Within SevenNet-l3i5 (machine-learned potential), Mo2Re2S3Se2Te3 in Cm (remark: doubtful: it includes the strain energy of another functional's geometry) is found to have a ΔE_f of -0.34 eV per atom. Within DFT-PBEsol, a two-dimensional structure of MoTeSe is found to have a hole conductivity effective mass (directional harmonic mean) of 0.683 m0.